| compound | case | method | remark | segregation energy from substitutional solution in bulk molybdenum (negative when the solute is bound) [eV] |
|---|---|---|---|---|
| In at the Σ19 (116)[1-10] symmetric tilt grain boundary in bcc Mo | substituting for Mo 1.6 Å from the boundary plane, one solute atom per 0.61 nm² | DFT-r2SCAN | this method missed its lab check | -1.26 |